Simulation summary

We ran PBEsol on a rutile TiO2 supercell (8 formula units) containing 1 oxygen vacancy and 2 Y substituting for Ti (lowest arrangement found, (001) film at -2% biaxial strain, space group Imm2, the ideal rutile cell's axes a ≤ b, single domain at 0 K and fixed strain) (remark: the same calculation in r2SCAN+rVV10 missed its lab check; undoped rutile TiO2 comes out much too soft) and found that its isotropic average of the static dielectric tensor is 42.1, its out-of-plane static dielectric constant is 57.7, its ε_s along a is 34.3, its zero-frequency dielectric constant for E ∥ b is 34.3 and its static ε_r along c is 57.7.

When hexagonal Al3LaPd2 (space group P6/mmm) (r2SCAN structure) is calculated with r²SCAN + Boltzmann transport with a constant mean free path (remark: not checked against measurements), the transverse orbital magnetoresistance ratio averaged over three axes for field times mean free path of 100 T nm is 3.6 %, the transverse orbital magnetoresistance ratio averaged over three axes for field times mean free path of 1000 T nm is 67 %, the ordinary (orbital) longitudinal magnetoresistance averaged over three axes at a field–mean-free-path product of 100 T nm is 1.4 % and the ordinary (orbital) longitudinal magnetoresistance averaged over three axes at a field–mean-free-path product of 1000 T nm is 20 %.

When a tantalum vacancy (V_Ta) in cubic Ta (space group Im-3m) is calculated with PBEsol + defect scattering theory, the residual resistivity increase per at.% of defects, dilute limit is 6.07 μΩ cm per at.%.

We ran RPBE//r²SCAN+rVV10 on the reaction O-HfCl3* + H2O → O-HfCl2(OH)* + HCl (co-reactant's ligand exchange; following O-H* + HfCl4 → O-HfCl3* + HCl; the grafted Hf is bonded to one O and two OH of the surface) on hydroxylated hexagonal-phase La2O3 (0001) (OH coverage = 10.0 nm⁻²) (1.20 nm² cell) (remark: r2SCAN+rVV10 missed its lab check on barriers; a higher saddle may lie on the way; a lower path may exist; the barrier may be largely the molecule's release from another site) and found that its E_a from the adsorbed state is 1.36 eV, its TS energy vs. separated reactants is 0.97 eV and its barrier for the back reaction out of an intermediate is 0.77 eV.

We ran r²SCAN-D4//ωB97X-D3(BJ) on the gas-phase ion-pair formation e⁻ + triaz → (CH3)2CHNNN⁻ + iPr⁺ + e⁻ (parent molecule: the neutral radical of the 1,3-diisopropyltriazenido ligand) (remark: not checked against measurements) and found that its thermochemical onset at 0 K is 7.88 eV.

We ran r²SCAN + Landauer transport on B at the Σ17 (530)[001] symmetric tilt grain boundary in bcc Mo (interstitial, 1.15 solute atoms per nm²) (remark: this method missed its lab check on pure metals' clean boundaries; may not be converged) and found that its ΔRA relative to the clean boundary is -0.044 fΩ m², its areal resistance is 0.816 fΩ m², its mean electron reflectance is 49.4 % and its area-normalized Landauer conductance is 0.6057 ×10¹⁵ S/m².

We ran harmonic transition-state theory on rev-vdW-DF2 on the fragmentation of surface-bound CCHCHC into surface-bound CHCHC and a carbon adatom on the silicon-terminated (021) face of C49 TiSi2 (axes chosen so that a < c < b) (remark: this method missed its lab check on barriers) and found that its log10 of the forward rate constant in s⁻¹ at 200 °C is -1.1, its log10 of the forward rate constant in s⁻¹ at 300 °C is 1.4, its log10 of the forward rate constant in s⁻¹ at 400 °C is 3.2 and its 300 °C reverse rate constant per site at unit coverages, log10(k/s⁻¹) is -2.8.

We ran PBEsol + Kubo-Greenwood on randomly distributed Cl_N substitutional defects in cubic HfN (space group Fm-3m) (2.9 per 100 lattice sites, or 6% of the N sites, atoms at rest, averaged over directions) (remark: not checked against measurements) and found that its residual electrical resistivity is 15.2 micro-ohm cm and its specific residual resistivity of the defects ρ_0/c is 5.3 μΩ cm per % of sites.